Computed values

## Ru(0001) (clean surface), Hf atom (in C10H10ClHf; bonded to 10 C and Cl, and to 3 Ru of the surface) of reacted HfCp2Cl2 (split into C10H10ClHf (on Ru) and Cl (on Ru)), adsorbed at an areal density of 0.99/nm²
r²SCAN on r²SCAN+rVV10 geometries results
remark: other products may be lower
Bader charge of Hf (ground state): 1.92 e
Bader charge of Hf (with the core hole, counting its charge): 1.62 e
adsorbate's gain of Bader electrons with the core hole (which overstates the charge transfer): 1.05

## InGaZnO4 [P2/m], F on O's site next to N on O's site, with its cations ordered, in its lowest form at each charge
HSE results
remark: the pair may not be bound; not checked against measurements
relaxation volume (charge +3, Fermi level at the valence band top): 20.0 Å³
relaxation volume (charge +3, Fermi level at the conduction band bottom): 31.1 Å³

## hydrogen interstitial defect in a-In-Ga-O, In/Ga = 1/2, charge state +1, OH group bound to Ga (1.92 Å) and In (2.10 Å) through O, H···O distance to the next O 2.31 Å
r²SCAN results
remark: a learned potential made the glass; this method's wavenumbers just missed their lab check
harmonic O-H stretch wavenumber: 3644 cm-1
O-H bond length: 0.971 Å
Bader charge of H: 0.61 e

## anatase TiO2 with 1 Si for Ti in 8 formula units, (101) film at +2% biaxial strain, space group Cm
DD-PBE0 on r²SCAN+rVV10 geometries results
remark: not checked against measurements
calculated band gap: 3.3 eV

## tetragonal rutile tin(IV) oxide, antimony at the tin position neighboring gallium at the tin position, charge state 0
r²SCAN results
remark: such values missed their lab check
initial-state O 1s binding-energy shift from the perfect crystal (mean over 2 atoms 1.3 Å from the defect's centre): 0.12 eV
initial-state O 1s binding-energy shift from the perfect crystal (mean over 2 atoms 2.5 Å from the defect's centre): -0.32 eV
initial-state O 1s binding-energy shift from the perfect crystal (mean over 2 atoms 2.6 Å from the defect's centre): 0.43 eV
initial-state O 1s binding-energy shift from the perfect crystal (mean over 2 atoms 3.4 Å from the defect's centre, the lower in value of 2 sorts there): -0.42 eV
initial-state O 1s binding-energy shift from the perfect crystal (mean over 2 atoms 3.4 Å from the defect's centre, the higher in value of 2 sorts there): 0.44 eV
initial-state O 1s binding-energy shift from the perfect crystal (mean over 2 atoms 4.0 Å from the defect's centre): 0.02 eV

## clean Si(100) surface in the p(2×2) buckled-dimer reconstruction, etch step CH3F(g) → CH3 (on 1 Si) + F (on 1 Si) (CH3F breaking its C-F bond), 1.18 nm² surface cell
rev-vdW-DF2//r²SCAN+rVV10 results
remark: not checked against measurements
adsorption energy before reaction (negative if bound): -0.39 eV
reaction energy (from the separated reactants to the product): -3.47 eV

## CH4 adsorbed on Ir(111) precovered with 5.8 I per nm², 1.03 nm² cell
optB88-vdW//rev-vdW-DF2 results
remark: the same calculation in rev-vdW-DF2 missed its lab check on clean surfaces
adsorption energy (negative if bound): -0.29 eV
change in adsorption energy from the clean surface (positive if weaker): -0.12 eV

## amorphous In-Ga oxide (In:Ga = 3:1), O atom (bonded to 1 In and 2 Ga; to 2 In and 1 Ga without the defect; 2.91 Å from the defect) at interstitial H (charge -1; as a hydroxyl; nearest metals In at 2.6 Å, In at 2.6 Å, In at 2.7 Å, Ga at 2.8 Å and Ga at 2.9 Å)
r²SCAN results
remark: not checked against measurements; a learned potential made the glass; it may ionize in a larger cell; metals trap two of the electrons, and in HSE06 such forms are almost never as stable as charge +1; without the cell's charged background, about 0.2 eV higher per unit of positive charge; with the core hole its sign may differ
initial-state O 1s binding-energy shift (relative to its element's mean in the defect-free film): 0.07 eV
initial-state O 1s binding-energy shift (relative to the same atom without the defect): -0.24 eV

## gas-phase reaction MoOCl4 + SiH(OSiH3)3 → MoH(OSi(OSiH3)3)Cl4, second reactant: a molecular model of a hydride; surface modeled: silica
PW6B95-D3(BJ)//ωB97X-D3(BJ) results
remark: not checked against measurements
activation enthalpy at 298 K (from separated reactants, singlet path): 77.2 kJ/mol

## α-quartz silicon(IV) oxide, hydrogen interstitial neighboring arsenic at the silicon position, charge +1, spin 1/2, about C1 symmetry, nucleus: O with 1 H at 0.99 Å, 1 Si at 1.68 Å and 1 As at 2.20 Å, 2.2 Å from the atom with the most spin
r²SCAN on HSE06 geometries results
remark: this charge is never the stable one
quadrupole coupling eQVzz/h of ¹⁷O: 6.24 MHz
net spin on the atom (in its Voronoi cell): 0.181 electrons

## 6.25% Ce-substituted polar orthorhombic ZrO₂ (Pca21) with layer-by-layer dopant filling of adjacent cation planes normal to b, fully relaxed Zr₃₀Ce₂O₆₄ supercell
DFT-LDA results
remark: not checked against measurements
Hill bulk modulus: 221 GPa
Hill shear modulus: 105 GPa

## O_N substitutional defect at the 180° DW on (21-30) in wz-AlN, IDB* inversion domain boundary, kinks every 2½ unit cells, wall step by motion of these kinks, defect charge +1, 1 defect per 82 Å² of wall
LDA on r²SCAN+rVV10 geometries results
remark: not checked against measurements; uncorrected for its images' field, which can attract the wall
barrier for the wall to step through the defect (easier direction): 0.813 eV
barrier for the wall to step through the defect (harder direction): 0.815 eV
highest overall climb for the wall to pass the defect (easier direction): 1.115 eV
highest overall climb for the wall to pass the defect (harder direction): 1.175 eV

## alpha-aluminium oxide [R-3c], osmium at the aluminum position, total magnetization (μB): 2 for q = +1, 1 for q = 0
HSE results
remark: such values missed their lab check
relaxation energy (charge +1, from the geometry of charge 0): 1.03 eV
Huang Rhys factor (charge +1, from the geometry of charge 0): 12
effective phonon energy (charge +1, along the +1/0 configuration coordinate): 78 meV
relaxation energy (charge 0, from the geometry of charge +1): 1.05 eV
Huang Rhys factor (charge 0, from the geometry of charge +1): 12
effective phonon energy (charge 0, along the +1/0 configuration coordinate): 77 meV

## gas-phase reaction BiF2 → BiF + F
PBE0-D3(BJ) results
remark: not checked against measurements; spin-orbit coupling is treated only roughly
bond dissociation enthalpy at 298 K: 355.9 kJ/mol
reaction entropy at 298 K and 1 bar: 106 J/(mol K)

## single gas-phase pair of neutral Cu and Re atoms, lowest potential curve found, separated-atom asymptote set to zero
scalar-relativistic Hartree-Fock results
remark: not checked against measurements; lacks spin-orbit coupling, which matters here
interaction energy (1.6 Å apart): 12.27 eV
interaction energy (1.8 Å apart): 5.621 eV
interaction energy (2 Å apart): 2.510 eV
interaction energy (2.2 Å apart): 0.998 eV

## polar orthorhombic Hf₀.₂₅Zr₀.₇₅O₂ (S.G. 29, Pca21), 4.69% O site vacancies, uncompensated, zero external stress, random alloy modelled by one Zr₂₄Hf₈O₆₁ SQS
r²SCAN+rVV10 results
mean Born effective charge of Hf: 5.41 e
mean Born effective charge of Zr: 5.14 e
mean Born effective charge of O: -2.73 e

## SiO₂ on strained Si₀.₇₅Ge₀.₂₅(110) lattice-matched in plane to Si, Si atom (bonded to 3 O at 1.63 to 1.64 Å and 1 Si at 2.38 Å; 1.4 Å from the defect's centre; 5.4 Å into the amorphous SiO2 from the interface) at an O vacancy (charge 0; 4.7 Å into the amorphous SiO2 from the interface) in a stack
HSE results
remark: one small model of the interface
intrinsic-atomic-orbital (IAO) charge of Si (ground state): 1.37 e

## Mo(110) (clean surface), surface Mo atom (bonded to 10 Mo, and to 2 C and Co of the adsorbate; 0.2 Å above the adsorbate-free surface's top heavy atom) beside intact adsorbed CoCp2, adsorbed at an areal density of 0.89/nm²
RPBE ΔSCF on r²SCAN+rVV10 geometries results
remark: its lab check passed, but had no case like this; partly dissociated, with a bond stretched by over 18%
core-level Mo 3d5/2 binding energy (from the Fermi level, calibrated to one measured line): 227.81 eV
core-level Mo 3d5/2 binding-energy shift (relative to the substrate's own line): -0.09 eV

## I* + H₂O* → OH* + HI* on Al-terminated θ-CuAl₂(001)
rev-vdW-DF2 results
O-H distance in the transition state (breaking bond): 1.35 Å
H-I distance in the transition state (forming bond): 1.81 Å
magnitude of the transition state's imaginary frequency (rigid slab): 364 cm-1
net Bader charge on the adsorbate in the transition state: -0.96 e
zero-point correction to the forward barrier: -0.15 eV

## Sn(NMe2)4 adsorbed on bare NiSi(010), in the setting Pnma, whose b is the shortest axis, coverage 0.44 per nm², intact
vdW-DF2 results
remark: the thin slab distorts; the surface is metastable, as it has a lower form; at best metastable, as a reacted form is lower in r2SCAN+rVV10
shortest bond from adsorbate N to surface Ni: 2.09 Å

## zinc-blende SiGe [F-43m], interstitial Si, an ordered alloy, charge 0, C1 symmetry, local vibrational mode: the 2nd highest of 4
PBEsol at r²SCAN's lattice results
harmonic wavenumber (64-site cell, one k-point): 434 cm-1

## a C vacancy near the interface of SiO2 on the polar faces of 4H-SiC, 1.3 Å into the 4H-SiC from interface 1, the Si face, (0001), of 4H-SiC against SiO2, at a site bonded to 4 Si
HSE results
remark: one site in one model; the defect moves or rebonds away from this site
net spin moment (charge state +2): 0.00 μB
shortest distance across the vacancy, Si-Si (charge state +2): 3.20 Å

## gas-phase dissociative electron attachment e⁻ + RhCp(C2Me2)(CO) → RhCp(C2Me2)⁻ + CO, C2Me2: 2-butyne
B2GP-PLYP-D3(BJ)//ωB97X-D3(BJ) results
remark: not checked against measurements
thermochemical threshold energy at 0 K: 0.91 eV

## gaseous OsCl4⁺, doublet, cation of: osmium tetrachloride
ωB97X-D3(BJ) results
Hirshfeld charge on the Os atom: 0.54 e
Hirshfeld charge on each Cl atom: 0.11 e
Hirshfeld spin population on the Os atom: 0.58
Hirshfeld spin population on each Cl atom: 0.10

## Si–H bond scission by OH⁻(aq) in the Si(OSiH₃)₂(SiH₃)–H cluster representing the native oxide of Si, plus 3 explicit H2O, etchant conc. 1 M, proceeding associatively
ωB97M-V/C-PCM//B3LYP-D4 results
remark: this method missed its lab check; the change with temperature is unreliable
log10 of the Eyring rate per bond in s⁻¹ (80 °C, 1 mol/L of etchant): 5.1

## the aqueous cleavage of the Si-C bond of Si(OH)3-CH2SiH3 (a cluster model of SiC or SiCO) by acid hydrolysis with H3O⁺, 1 further explicit water, etchant at 1 mol/L, dissociative path
r²SCAN-D4/SMD//B3LYP-D4 results
remark: this method missed its lab check; with so few waters the separated reactants lie too high, so the etchant seems too reactive
Gibbs energy barrier at 25 °C (largest rise from the reactants or any minimum reached first): 139.7 kJ/mol
log10 of the Eyring rate per bond in s⁻¹ (25 °C, 1 mol/L of etchant): -11.7

## rock-salt ZnO doped with 16.7 at.% Sr (cation basis), zero external stress, random alloy modelled by one Zn₄₀Sr₈O₄₈ SQS
r²SCAN+rVV10 results
effective coordination number of Zn: 4.8
mean bond length of Zn: 2.077 Å
effective coordination number of Sr: 6.1
mean bond length of Sr: 2.469 Å
effective coordination number of O: 4.4
mean bond length of O: 2.094 Å

## first saddle point along the path for aqueous-phase Si–N cleavage by HF₂⁻ in a Si(NHSiH₃)₂(NH₂)–NH₂ cluster representing silicon nitride, 3 further explicit waters, etchant at 1 mol/L, associative path; at this point: Si-F forms
ωB97M-V/SMD//B3LYP-D4 results
Si-N Wiberg bond order (bond to the leaving group): 0.82
intrinsic atomic orbital charge on the central Si: 1.75 e
intrinsic atomic orbital charge on the leaving N: -1.00 e
Si-F Wiberg bond order (forming bond): 0.12

## A15 Mo3Sn [Pm-3n], r2SCAN structure
PBEsol + Boltzmann transport with a constant mean free path results
remark: the same calculation in r2SCAN missed its lab check; the mean Hall coefficient's sign depends on the scattering that is assumed
ordinary weak-field Hall coefficient at 295 K (negative if electron-like): -0.307 ×10⁻¹⁰ m³/C

## the gas-phase reaction Hf(SiH3)Cl3 → Hf(SiH3)Cl2 + Cl
r²SCAN-D4//PBE0-D3(BJ) results
remark: not checked against measurements
bond dissociation enthalpy at 298 K: 527.3 kJ/mol

## amorphous In-Ga-Zn-O (In:Ga:Zn = 2:2:1), O atom (bonded to 2 In and 1 Ga at 1.86 to 2.13 Å), non-defective cell, melt-quench realization 7
HSE06 on r²SCAN geometries results
remark: such values missed their lab check; a learned potential made the glass
quadrupole coupling C_Q of ¹⁷O: 6.11 MHz

## gaseous Ti(NEtMe)3⁻, triplet, anion of: tris(ethylmethylamido)titanium
ωB97X-D3(BJ) results
Ti-N distance (center to ligand): 2.022 Å
smallest N-Ti-N angle: 112 degrees
largest N-Ti-N angle: 117 degrees